Calculated properties

r²SCAN gives the (0001) Sc3Fe7B2 surface in R-3m, rhombohedral a fluorine adsorption energy calculated with the r²SCAN functional of -2.59 eV.
r²SCAN predicts that the (110) Sr2RuNbO6 surface in P21/c, monoclinic (slab: large) has a fluorine adsorption energy calculated with the r²SCAN functional of -1.704 eV.
r²SCAN gives the (211) surface of tetragonal Fe2B in I4/mcm a fluorine adsorption energy calculated with the r²SCAN functional of -1.001 eV.
r²SCAN predicts that the (100) surface of Zr4CuSi in P4/mcc has a fluorine adsorption energy calculated with the r²SCAN functional of -2.778 eV.
r²SCAN predicts that the (110) TiNb7 surface in Im-3m, cubic (slab: large) has a fluorine adsorption energy calculated with the r²SCAN functional of -2.409 eV.
r²SCAN predicts that TaCuAl in Amm2, orthorhombic has a fluorine adsorption energy calculated with the r²SCAN functional of -2.19 eV.
r²SCAN predicts that the (11-20) ZrAuGa surface in P-6m2, hexagonal (slab: large) has a fluorine adsorption energy calculated with the r²SCAN functional of -2.17 eV.
r²SCAN predicts that the (321) niobium surface (slab: large) has a fluorine adsorption energy calculated with the r²SCAN functional of -2.41 eV.
r²SCAN gives ZrTiAl in P63/mmc a fluorine adsorption energy calculated with the r²SCAN functional of -2.866 eV.
r²SCAN predicts that the (130) surface of Ti3PtN in Cmcm (slab: large) has a fluorine adsorption energy calculated with the r²SCAN functional of -2.55 eV.
r²SCAN predicts that the (021) surface of HfZr2O in C2/c (slab: large) has a fluorine adsorption energy calculated with the r²SCAN functional of -3.343 eV.
r²SCAN predicts that the (0001) Nb2SiC surface in P63/mmc, hexagonal (slab: large) has a fluorine adsorption energy calculated with the r²SCAN functional of -2.215 eV.
r²SCAN gives the (010) Tb2Ni2Cd surface in Cmmm, orthorhombic (slab: large) a fluorine adsorption energy calculated with the r²SCAN functional of -2.70 eV.
r²SCAN predicts that the (110) Ti4MoTe4 surface in I4/m, tetragonal has a fluorine adsorption energy calculated with the r²SCAN functional of -1.599 eV.
r²SCAN gives the (2-1-11) Ti6ON2 surface in P-31m, trigonal a fluorine adsorption energy calculated with the r²SCAN functional of -3.188 eV.
r²SCAN predicts that HfIrGe in Pnma, orthorhombic has a fluorine adsorption energy calculated with the r²SCAN functional of -1.816 eV.
r²SCAN gives the (10-10) Ti3GeN2 surface in P63/mmc, hexagonal a fluorine adsorption energy calculated with the r²SCAN functional of -1.99 eV.
r²SCAN gives the (112) surface of Mo2CuAl5 in P4/mmm a fluorine adsorption energy calculated with the r²SCAN functional of -1.534 eV.
r²SCAN predicts that the (013) surface of HfZr2C2 in Fddd (slab: large) has a fluorine adsorption energy calculated with the r²SCAN functional of -2.769 eV.
r²SCAN gives the (210) MnFeGa surface in Pnma, orthorhombic a fluorine adsorption energy calculated with the r²SCAN functional of -1.201 eV.
r²SCAN gives the (130) Nb3GaC surface in Cmcm, orthorhombic a fluorine adsorption energy calculated with the r²SCAN functional of -2.232 eV.
r²SCAN gives the (0001) surface of AlB2-type HfB2 in P6/mmm (slab: large) a fluorine adsorption energy calculated with the r²SCAN functional of -2.88 eV.
r²SCAN predicts that the (20-1) surface of TaSb2 in C2/m has a fluorine adsorption energy calculated with the r²SCAN functional of -1.099 eV.
r²SCAN gives the (01-15) Hf2ZrN2 surface in R-3m, rhombohedral a fluorine adsorption energy calculated with the r²SCAN functional of -3.098 eV.